DFT results

crystal & symmetry & case & functional & remark & result \\
\hline
LaScTiBiO₆ & No. 6 & - & LDA & doubtful: it includes the strain energy of another functional's geometry & energy of formation -3.0 eV/atom \\
La2FeAlO6 & P4/mmm & at 5 GPa & PBE & doubtful & largest spin moment on one atom 2.230 μB \\
Tm₂Mn₃Zn₃Sn₃ & No. 38 & - & PBE & - & energy of formation -0.1 eV/atom \\
LuScSi2O7 & C2/c & - & PBEsol & - & volume 12 Å³/atom \\
GeZr₃O₈ & No. 21 & - & PBE & doubtful & hole mass (harmonic mean over directions) 4.665 m_e \\
KBiHf₂O₆ & No. 38 & - & MACE-MPA-0+D3(BJ) (machine-learned potential) & - & volume 14 Å³/atom \\
boron nitride & No. 187 & - & r2SCAN+rVV10 & - & lowest optical phonon at the zone centre (negative if imaginary) 47.28 cm⁻¹ \\
LiNaClBr & R3m & +3% biaxial strain in the (0001) plane & PBEsol & - & volume 22 Å³/atom \\